Relaxed structures from a DFT study of cleavage through a sheet of Sb on Si sites in the (100) plane of Si (Fd-3m); 1.69 Sb per nm² or 1 per 4 primitive cells of the plane, neutral cell, cut between atomic planes 1.36 Å apart

They can include metastable forms, forms that only their symmetry keeps from distorting, and reference structures, such as a clean host or a free molecule. Many lattices were held, and may come from another functional. Learned potentials proposed many of the starting structures, and made any amorphous part.

A slab (1 Sb and 55 Si atoms), relaxed in r2SCAN with the first 16 atoms held:
56
Lattice="7.6933 0 0 0 7.6933 0 0 0 30.2" pbc="T T F"
Si 0 0 13.05
Si 3.847 0 13.05
Si 0 3.847 13.05
Si 3.847 3.847 13.05
Si 1.923 0 14.41
Si 5.77 0 14.41
Si 1.923 3.847 14.41
Si 5.77 3.847 14.41
Si 1.923 1.923 15.77
Si 5.77 1.923 15.77
Si 1.923 5.77 15.77
Si 5.77 5.77 15.77
Si 0 1.923 17.13
Si 3.847 1.923 17.13
Si 0 5.77 17.13
Si 3.847 5.77 17.13
Si 4.483 1.923 6.128
Si 7.062 5.769 6.121
Si 6.703 1.923 6.844
Si 4.838 5.77 6.841
Si 3.953 0.104 7.574
Si 3.953 3.743 7.574
Si 7.587 3.952 7.573
Si 7.587 7.587 7.573
Si 1.923 3.847 8.825
Si 1.923 7.693 8.824
Si 5.771 3.848 9.106
Si 5.771 7.692 9.106
Si 1.894 1.923 10.233
Si 1.953 5.77 10.233
Si 5.739 1.923 10.431
Si 5.801 5.77 10.434
Si 0.014 1.923 11.689
Si 3.784 1.923 11.692
Si 0.063 5.77 11.693
Si 3.832 5.77 11.691
Si 0.021 0 18.484
Si 3.811 0 18.478
Si 0.029 3.847 18.497
Si 3.827 3.847 18.498
Si 5.758 0 19.759
Si 5.777 3.847 19.793
Si 1.918 0 19.906
Si 1.929 3.847 19.933
Si 5.757 1.916 21.11
Si 5.758 5.777 21.11
Si 1.937 1.908 21.316
Si 1.937 5.786 21.316
Si 3.924 1.775 22.607
Si 7.615 1.849 22.554
Si 7.615 5.845 22.555
Si 3.924 5.919 22.607
Si 4.634 3.847 23.345
Si 6.908 3.847 23.446
Si 4.339 0 24.115
Sb 7.063 0 24.289

A slab (1 Sb and 55 Si atoms), relaxed in r2SCAN with the first 16 atoms held:
56
Lattice="7.6933 0 0 0 7.6933 0 0 0 30.2" pbc="T T F"
Si 0 0 13.05
Si 3.847 0 13.05
Si 0 3.847 13.05
Si 3.847 3.847 13.05
Si 1.923 0 14.41
Si 5.77 0 14.41
Si 1.923 3.847 14.41
Si 5.77 3.847 14.41
Si 1.923 1.923 15.77
Si 5.77 1.923 15.77
Si 1.923 5.77 15.77
Si 5.77 5.77 15.77
Si 0 1.923 17.13
Si 3.847 1.923 17.13
Si 0 5.77 17.13
Si 3.847 5.77 17.13
Si 4.479 1.923 6.133
Si 7.055 5.77 6.133
Si 6.701 1.923 6.851
Si 4.833 5.77 6.851
Si 3.952 0.103 7.579
Si 3.952 3.743 7.579
Si 7.583 3.95 7.579
Si 7.583 7.59 7.579
Si 1.921 0 8.825
Si 1.921 3.846 8.825
Si 5.767 3.846 9.11
Si 5.768 7.692 9.11
Si 1.893 1.923 10.231
Si 1.95 5.769 10.231
Si 5.739 1.922 10.436
Si 5.798 5.769 10.436
Si 0.017 1.923 11.69
Si 3.78 1.923 11.693
Si 0.064 5.77 11.693
Si 3.826 5.77 11.691
Si 3.881 0 18.497
Si 7.675 0 18.493
Si 3.882 3.847 18.48
Si 7.644 3.847 18.485
Si 1.919 3.847 19.736
Si 1.932 0.001 19.798
Si 5.785 0.001 19.922
Si 5.757 3.847 19.936
Si 1.941 1.957 21.088
Si 1.941 5.738 21.087
Si 5.762 1.918 21.326
Si 5.762 5.777 21.325
Si 3.755 1.847 22.588
Si 0.095 1.962 22.556
Si 0.095 5.735 22.554
Si 3.755 5.849 22.588
Si 1.026 0.002 23.304
Si 3.173 3.848 23.58
Si 3.234 0.001 23.984
Sb 0.643 3.85 24.277

A slab (1 Sb and 55 Si atoms, net moment 1 μB), relaxed in r2SCAN with the first 16 atoms held:
56
Lattice="7.6933 0 0 0 7.6933 0 0 0 30.2" pbc="T T F"
Si 0 0 13.05
Si 3.847 0 13.05
Si 0 3.847 13.05
Si 3.847 3.847 13.05
Si 1.923 0 14.41
Si 5.77 0 14.41
Si 1.923 3.847 14.41
Si 5.77 3.847 14.41
Si 1.923 1.923 15.77
Si 5.77 1.923 15.77
Si 1.923 5.77 15.77
Si 5.77 5.77 15.77
Si 0 1.923 17.13
Si 3.847 1.923 17.13
Si 0 5.77 17.13
Si 3.847 5.77 17.13
Si 4.481 1.924 6.123
Si 7.062 5.77 6.123
Si 6.704 1.923 6.837
Si 4.838 5.77 6.837
Si 3.955 0.105 7.571
Si 3.955 3.742 7.572
Si 7.587 3.951 7.572
Si 7.587 7.588 7.572
Si 1.924 0 8.822
Si 1.925 3.847 8.822
Si 5.771 0 9.105
Si 5.771 3.847 9.106
Si 1.895 1.923 10.232
Si 1.953 5.77 10.232
Si 5.739 1.923 10.432
Si 5.803 5.77 10.432
Si 0.015 1.923 11.689
Si 3.784 1.923 11.693
Si 0.064 5.77 11.693
Si 3.833 5.77 11.689
Si 0.024 0 18.487
Si 3.791 0 18.481
Si 0.036 3.847 18.495
Si 3.829 3.847 18.495
Si 5.747 0 19.734
Si 5.78 3.847 19.788
Si 1.911 0 19.943
Si 1.938 3.847 19.931
Si 5.8 1.897 21.081
Si 5.801 5.797 21.081
Si 1.908 1.929 21.343
Si 1.908 5.764 21.343
Si 3.948 1.885 22.576
Si 7.578 1.977 22.593
Si 7.578 5.716 22.593
Si 3.948 5.808 22.575
Si 4.929 3.847 23.342
Si 4.597 0 23.794
Si 7.143 3.847 23.962
Sb 7.201 0 24.251

A slab (1 Sb and 55 Si atoms, net moment 1 μB), relaxed in r2SCAN with the first 16 atoms held:
56
Lattice="7.6933 0 0 0 7.6933 0 0 0 30.2" pbc="T T F"
Si 0 0 13.05
Si 3.847 0 13.05
Si 0 3.847 13.05
Si 3.847 3.847 13.05
Si 1.923 0 14.41
Si 5.77 0 14.41
Si 1.923 3.847 14.41
Si 5.77 3.847 14.41
Si 1.923 1.923 15.77
Si 5.77 1.923 15.77
Si 1.923 5.77 15.77
Si 5.77 5.77 15.77
Si 0 1.923 17.13
Si 3.847 1.923 17.13
Si 0 5.77 17.13
Si 3.847 5.77 17.13
Si 4.479 1.931 6.127
Si 7.059 5.771 6.126
Si 6.702 1.925 6.84
Si 4.837 5.776 6.841
Si 3.954 0.11 7.572
Si 3.956 3.748 7.577
Si 7.584 3.952 7.575
Si 7.585 7.59 7.574
Si 1.923 0.002 8.821
Si 1.923 3.848 8.821
Si 5.77 3.842 9.112
Si 5.769 7.689 9.108
Si 1.895 1.925 10.229
Si 1.952 5.771 10.229
Si 5.739 1.919 10.438
Si 5.801 5.767 10.437
Si 0.02 1.923 11.69
Si 3.779 1.923 11.693
Si 0.067 5.77 11.693
Si 3.827 5.77 11.69
Si 3.887 0 18.496
Si 7.672 0 18.494
Si 3.881 3.846 18.481
Si 7.635 3.847 18.484
Si 1.91 3.848 19.725
Si 1.933 0 19.785
Si 5.786 0 19.933
Si 5.754 3.847 19.946
Si 1.953 1.954 21.075
Si 1.95 5.741 21.077
Si 5.758 1.917 21.343
Si 5.757 5.776 21.343
Si 3.738 1.87 22.599
Si 0.11 1.969 22.555
Si 0.107 5.723 22.558
Si 3.736 5.824 22.6
Si 1.049 7.692 23.311
Si 3.241 3.846 23.743
Si 3.25 0.001 23.97
Sb 0.638 3.844 24.285

A periodic cell of the crystal with a sheet of the guest (Si55Sb), relaxed in r2SCAN with its height free:
{"group": "C2", "cell": {"a": 10.88, "b": 10.88, "c": 19.316, "beta": 98.09}, "sites": [["Sb", "2b", 0, 0.2417, 0.5], ["Si", "2a", 0, 0.1169, 0], ["Si", "2a", 0, 0.6163, 0], ["Si", "2b", 0, 0.7414, 0.5], ["Si", "4c", 0.035, 0.9885, 0.6452], ["Si", "4c", 0.0355, 0.3664, 0.1425], ["Si", "4c", 0.0362, 0.867, 0.1415], ["Si", "4c", 0.0373, 0.4944, 0.6452], ["Si", "4c", 0.0697, 0.6177, 0.2832], ["Si", "4c", 0.0714, 0.1163, 0.2847], ["Si", "4c", 0.0716, 0.2414, 0.7864], ["Si", "4c", 0.0719, 0.7414, 0.7887], ["Si", "4c", 0.1064, 0.8657, 0.4284], ["Si", "4c", 0.1072, 0.9918, 0.929], ["Si", "4c", 0.1073, 0.4908, 0.9291], ["Si", "4c", 0.1157, 0.3761, 0.4218], ["Si", "4c", 0.1421, 0.617, 0.5716], ["Si", "4c", 0.1424, 0.2413, 0.0714], ["Si", "4c", 0.1433, 0.7413, 0.0708], ["Si", "4c", 0.1545, 0.1067, 0.5782], ["Si", "4c", 0.1778, 0.8651, 0.7169], ["Si", "4c", 0.1785, 0.4915, 0.2134], ["Si", "4c", 0.1785, 0.9913, 0.2135], ["Si", "4c", 0.1787, 0.3663, 0.7152], ["Si", "4c", 0.2107, 0.7428, 0.3549], ["Si", "4c", 0.2143, 0.1165, 0.8577], ["Si", "4c", 0.215, 0.6156, 0.8583], ["Si", "4c", 0.217, 0.24, 0.3548], ["Si", "4c", 0.2497, 0.9914, 0.4987], ["Si", "4c", 0.2498, 0.3662, 0.0004]]}
